{"formula": "S", "sg": "P2₁/c, No. 14", "xc": "HSE06+D3", "calculated smallest direct gap [eV]": 3.614}
{"formula": "Ba₃GeAlSn₂", "sg": "Imm2, No. 44", "xc": "GGA-PBEsol", "remark": "without LO-TO splitting", "highest zone-center phonon [cm⁻¹]": 323}